According to r²SCAN, NbVSb<sub>4</sub>(0 1 0) surface (space group #8) (5.4 Å thick film) has a mean density of states in a window of roughly ±0.2 eV centred on E<sub>F</sub> of 0.702 states/eV per atom. According to HSE, the (100) surface of Ti2Co (space group I4/mcm) (11.6 Å film) has a mean density of states in a window of roughly ±0.2 eV centred on E<sub>F</sub> of 0.671 states/eV per atom. According to HSE, V<sub>5</sub>Cu(0 1 0) surface (space group #65) (18.0 Å thick film) has a mean density of states in a window of roughly ±0.2 eV centred on E<sub>F</sub> of 0.968 states/eV per atom. At the r²SCAN level, CuIn<sub>3</sub>(0 1 0) surface (space group #11) (7.9 Å thick film) (remark: doubtful) shows a mean density of states in a window of roughly ±0.2 eV centred on E<sub>F</sub> of 0.439 states/eV per atom. At the MGGAC level, WVO<sub>4</sub>(0 1 0) surface (space group #60) (16.6 Å thick film) (remark: not the ground state; doubtful: the cells may be in different spin or electronic states, so their differences needn't come from the stated change) shows a mean density of states in a window of roughly ±0.2 eV centred on E<sub>F</sub> of 0.191 states/eV per atom and a near-E<sub>F</sub> spin polarization of 67.55 %. According to GGA-PBEsol, a slab model of the (101) surface of Mg<sub>2</sub>HfZn<sub>3</sub> (~12 Å thick ({310} of the parent cubic lattice), outermost Mg replaced by Ca) has a mean density of states in a window of roughly ±0.2 eV centred on E<sub>F</sub> of 0.553 states/eV per atom. According to HSE, the (001) surface of Co8Au (space group I4/mmm) (7.1 Å film) (remark: doubtful: the cells may be in different spin or electronic states, so their differences needn't come from the stated change) has a mean density of states in a window of roughly ±0.2 eV centred on E<sub>F</sub> of 0.199 states/eV per atom, a near-E<sub>F</sub> spin polarization of 9.66 % and a largest single-site spin moment (m<sub>max</sub>) of 2.162 μB. According to GGA-PBEsol, LaSnSe(1 0 0) surface (space group #129) (4.2 Å thick film) (remark: doubtful) has a mean density of states in a window of roughly ±0.2 eV centred on E<sub>F</sub> of 0.228 states/eV per atom. At the HSE level, WMn2Si (space group Fm-3m) (remark: doubtful) shows a mean density of states in a window of roughly ±0.2 eV centred on E<sub>F</sub> of 0.101 states/eV per atom. At the r²SCAN level, PtAg2 (space group P-3m1) shows a mean density of states in a window of roughly ±0.2 eV centred on E<sub>F</sub> of 0.344 states/eV per atom and a mean Fermi speed of 9.293 10⁵ m/s. At the GGA-PBEsol level, W<sub>2</sub>Mo<sub>8</sub>Cr(1 0 0) surface (space group #12) (22.9 Å thick film) shows a mean density of states in a window of roughly ±0.2 eV centred on E<sub>F</sub> of 0.714 states/eV per atom. According to GGA-PBEsol, the (110) surface of Hf5Rh4Cu (space group P4/mmm) (9.2 Å film) has a mean density of states in a window of roughly ±0.2 eV centred on E<sub>F</sub> of 0.703 states/eV per atom. At the rMS-RPBEl level, Sc<sub>3</sub>As<sub>2</sub>Se(1 0 0) surface (space group #71) (7.6 Å thick film) shows a mean density of states in a window of roughly ±0.2 eV centred on E<sub>F</sub> of 0.456 states/eV per atom. At the HISS level, a free-standing 2D crystal of TaMoSe<sub>4</sub> (space group #51) (3L) shows a mean density of states in a window of roughly ±0.2 eV centred on E<sub>F</sub> of 0.369 states/eV per atom. According to HSE, FeCo<sub>4</sub> (space group #87) has a mean density of states in a window of roughly ±0.2 eV centred on E<sub>F</sub> of 0.350 states/eV per atom, a near-E<sub>F</sub> spin polarization of -38.25 % and a largest single-site spin moment (m<sub>max</sub>) of 3.198 μB. According to r²SCAN, Mn<sub>2</sub>Fe<sub>3</sub>Al<sub>4</sub>(10-10) surface (space group #164) (3.5 Å thick film) has a mean density of states in a window of roughly ±0.2 eV centred on E<sub>F</sub> of 0.552 states/eV per atom, a near-E<sub>F</sub> spin polarization of -8.83 % and a largest single-site spin moment (m<sub>max</sub>) of 3.760 μB. At the r²SCAN+SOC level, YZrGe(1 0 0) surface (space group #129) (8.3 Å thick film) shows a mean density of states in a window of roughly ±0.2 eV centred on E<sub>F</sub> of 0.983 states/eV per atom. At the WC level, IrCu<sub>2</sub>(0001) surface (space group #164) (12.6 Å thick film) shows a mean density of states in a window of roughly ±0.2 eV centred on E<sub>F</sub> of 0.739 states/eV per atom. At the optPBE-vdW level, SrPdSi<sub>3</sub>(1 0 0) surface (space group #107) (6.4 Å thick film) (remark: doubtful) shows a mean density of states in a window of roughly ±0.2 eV centred on E<sub>F</sub> of 0.445 states/eV per atom. At the BEEF-vdW level, a free-standing 2D crystal of Mo<sub>2</sub>ReSSe<sub>5</sub> (space group #8) (2L) shows a mean density of states in a window of roughly ±0.2 eV centred on E<sub>F</sub> of 0.594 states/eV per atom. According to HSE, Sc<sub>3</sub>CuO(1 1 0) surface (space group #63) (12.5 Å thick film) has a mean density of states in a window of roughly ±0.2 eV centred on E<sub>F</sub> of 0.547 states/eV per atom. According to GGA-PBEsol, MoRhPt(1 1 0) surface (space group #107) (9.7 Å thick film) has a mean density of states in a window of roughly ±0.2 eV centred on E<sub>F</sub> of 1.068 states/eV per atom. According to LDA, a slab model of the (10-10) surface of Sr<sub>2</sub>CaAg<sub>6</sub> (t<sub>film</sub> ≈ 7 Å, surface ∥ parent {11-20}_hex, Cd replacing the outermost Ag) (remark: doubtful) has a mean density of states in a window of roughly ±0.2 eV centred on E<sub>F</sub> of 0.666 states/eV per atom. According to r²SCAN, TaNb<sub>4</sub>Mo<sub>5</sub>(1 1 0) surface (space group #123) (4.5 Å thick film) has a mean density of states in a window of roughly ±0.2 eV centred on E<sub>F</sub> of 1.320 states/eV per atom. According to HSE, TiTaNi<sub>2</sub>Si<sub>2</sub>(0 1 0) surface (space group #38) (3.9 Å thick film) has a mean density of states in a window of roughly ±0.2 eV centred on E<sub>F</sub> of 0.701 states/eV per atom. At the r²SCAN+D3(BJ) level, RuIrCuAl (space group #99) shows a mean density of states in a window of roughly ±0.2 eV centred on E<sub>F</sub> of 0.782 states/eV per atom and a mean Fermi speed of 2.958 10⁵ m/s. At the GGA-PBEsol level, FeCo<sub>3</sub>Ni<sub>4</sub>(11-20) surface (space group #160) (4.9 Å thick film) shows a mean density of states in a window of roughly ±0.2 eV centred on E<sub>F</sub> of 1.303 states/eV per atom, a near-E<sub>F</sub> spin polarization of -74.23 % and a largest single-site spin moment (m<sub>max</sub>) of 2.953 μB. At the GGA-PBEsol level, CaCo<sub>2</sub>SiP(1 0 0) surface (space group #107) (3.8 Å thick film) shows a mean density of states in a window of roughly ±0.2 eV centred on E<sub>F</sub> of 0.789 states/eV per atom. According to TM, BaCuSi(11-20) surface (space group #187) (8.2 Å thick film) has a mean density of states in a window of roughly ±0.2 eV centred on E<sub>F</sub> of 0.753 states/eV per atom. At the GGA-PBEsol level, Mn<sub>3</sub>Fe<sub>2</sub>Co(0 1 0) surface (space group #35) (3.9 Å thick film) (remark: doubtful) shows a mean density of states in a window of roughly ±0.2 eV centred on E<sub>F</sub> of 1.121 states/eV per atom, a near-E<sub>F</sub> spin polarization of -11.28 % and a largest single-site spin moment (m<sub>max</sub>) of 2.832 μB. According to r²SCAN, Sc<sub>3</sub>Rh(0 0 1) surface (space group #62) (9.0 Å thick film) has a mean density of states in a window of roughly ±0.2 eV centred on E<sub>F</sub> of 0.973 states/eV per atom. According to GGA-PBEsol, Hf<sub>2</sub>Co<sub>2</sub>Au (space group #127) has a mean density of states in a window of roughly ±0.2 eV centred on E<sub>F</sub> of 0.928 states/eV per atom, a modulus of rigidity (Hill average) of 63.38 GPa, a Young's modulus (Voigt–Reuss–Hill average) of 170.1 GPa, a C11 of 254.2 GPa, a C12 of 140.4 GPa and a C13 of 153.6 GPa.